Computed values

crystal & method & remark & maximum energy along the proposed reaction path, relative to the gas-phase reactant [eV] \\
\hline
the reaction Si2H6* → 2 SiH3* on Si-terminated C54-TiSi2(111) & RPBE//rev-vdW-DF2 & no saddle, as the path falls straight to the products & 0.79 \\